Simulation summary

When MgInAlO4 (R3m) (at 1.5 GPa) is calculated with SevenNet-l3i5 (machine-learned potential), the V/N is 11.4 Å3/atom.

When ordered Sn0.5Ge2.5N4 (F-43m, #216) (under uniaxial strain of -0.8% in the [001] direction) is calculated with GGA-PBE, the density is 6.519 g/cc, the mean NN distance is 1.981 Å, the minimum first-shell coordination distance d_min of Sn is 2.036 Å, the distance from Sn to its farthest first-shell neighbor is 2.036 Å and the average Poisson strain is 0.267 %.

When bismuthinite (bismuth trisulfide) (+2.4% (001) biaxial strain, out-of-plane dimension fixed) is calculated with PBE+D3(BJ), the calculated direct band gap is 1.321 eV. In the lab, Bi2S3 (Pnma) shows a smallest direct gap of 1.7 eV (electrodeposited film).

We ran LDA on a sheet of SnBiSbTe4 (+3% biaxial strain in its plane) and found that its ionization potential (IP) is 5.33 eV.

When CoZnO2 (P3m1) (P3m1 order with 17% unlike pairs) is calculated with GGA-PBEsol (remark: doubtful), the net spin moment is 0.73 μ_B/atom.

We ran MACE-MPA-0 (machine-learned potential) on CuBS2 (I-42d) (+0.5% biaxial strain in the (001) plane) and found that its V/N is 14.4 Å3/atom.

When zinc-blende GaP (F-43m) is calculated with LDA, the hole effective mass mh* harmonically averaged over directions is 0.201 mₑ. As measured, GaP (F-43m) has a hole mass of 0.67 m_e (sphalerite).

When Ta2CrN3 (P-62m, #189) (under 3 GPa) is calculated with GGA-PBEsol, the net spin moment is 0.25 μ_B/atom.

When PbGe2C (P3m1) (at 0.5 GPa) is calculated with r²SCAN, the D(E) averaged from about 0.2 eV below to about 0.2 eV above EF is 0.463 states/eV per atom.

When TiRuO3 (R3c, #161) (under 5 GPa) is calculated with GGA-PBEsol, the cell parameter a is 4.738 Å, the cell length c is 15.13 Å, the density is 6.670 g/cc and the mean NN distance is 1.956 Å.

We ran rev-vdW-DF2 on GeBi2Sb2Te7 (P3m1) (-1% biaxial strain in the (0001) plane) (remark: doubtful: the gap is so narrow that the bands may be inverted) and found that its hole effective mass mh* harmonically averaged over directions is 0.063 mₑ.

We ran GGA-PBEsol on stannite-type Cu2CdSnTe4 (under 0.5 GPa) and found that its V/N is 29.2 Å3/atom.